Simulation summary

We ran GLLB-SC on ordered W0.5Mo0.5SeTe (space group #156) and found that its calculated smallest direct gap is 1.450 eV.